First-principles data

Q: What does r2SCAN+rVV10 give for Ba4 O2 Rh1 (Cmcm)?
A: The electrons per atom (filled shells, Ba 5p) is 5.9, the band centre from the Fermi level (filled shells, Ba 5p) is -14.01 eV, the electrons per atom (filled shells, Rh 4d) is 9.0, the band centre from the Fermi level (filled shells, Rh 4d) is -1.98 eV, the electrons per atom (filled shells, O 2p) is 5.3 and the band centre from the Fermi level (filled shells, O 2p) is -3.81 eV.

Q: What does r2SCAN with spin–orbit coupling give for CNGS (Ca$_{3}$Ga$_{3}$NbSi$_{2}$O$_{14}$)?
A: The valence spin splitting is 11 meV and the conduction spin splitting is 0.00 meV.

Q: What does r2SCAN+rVV10 give for Br6 Ca1 In2 Sn1 (R3)?
A: The field gradient Vzz (Ca) is 0.52 ×10²¹ V/m², the field gradient's asymmetry (Ca) is 0.00, the quadrupole coupling size (Ca) is 0.511 MHz, the highest NQR line (Ca) is 0.109 MHz, the field gradient Vzz (Sn) is 1.44 ×10²¹ V/m² and the field gradient's asymmetry (Sn) is 0.00.

Task: estimate the DFT-r2SCAN result for Bi1 O4 Yb1 (P2/c).
Answer: electrons per atom (filled shells, Bi 6p) 1.1, band centre from the valence band top (filled shells, Bi 6p) -4.22 eV, electrons per atom (filled shells, O 2p) 4.9 and band centre from the valence band top (filled shells, O 2p) -2.35 eV

Task: estimate the DFT-r2SCAN result for Pt2 Sr1 Ti1 Zn1 (I$\bar{4}$m2).
Answer: mean Bader charge (Sr) 1.39 e, mean Bader charge (Ti) 1.43 e, mean Bader charge (Pt) -1.53 e and mean Bader charge (Zn) 0.24 e

Q: What does r2SCAN+U give for Ba1 Cu1 La1 O6 Ru1 (I$\bar{4}$)?
A: The volume is 12.7 Å³/atom.

Q: What does DFT-r2SCAN give for Co1 Si2 Tb1 (Cmcm)?
A: The plasma frequency is 4.63 eV, the rms Fermi velocity is 5.52 ×10⁵ m/s, the resistivity times mean free path is 13.0 ×10⁻¹⁶ Ω m², the lowest plasma frequency is 2.69 eV, the highest plasma frequency is 5.72 eV and the resistivity times mean free path along best axis is 8.75 ×10⁻¹⁶ Ω m².

Q: What does r2SCAN+rVV10 give for As1 Ba1 S3 (P2$_{1}$/c)?
A: The bulk over shear modulus is 2.23, the longitudinal sound speed is 3.48 km/s, the transverse sound speed is 1.84 km/s, the mean sound speed is 2.06 km/s, the Debye temperature is 204 K and the minimum lattice thermal conductivity is 0.44 W/(m K).